Calculated properties

## Mo4Ta3W (P4/mmm)
r²SCAN results
Drude plasma energy ħΩ_p: 7.09 eV
Fermi velocity vF (rms): 8.27 ×10⁵ m/s
product of electrical resistivity ρ and carrier mean free path λ: 8.58 ×10⁻¹⁶ Ω m²
smallest principal plasma frequency: 6.30 eV
ωp,max: 7.46 eV
ρλ product along the best axis: 7.78 ×10⁻¹⁶ Ω m²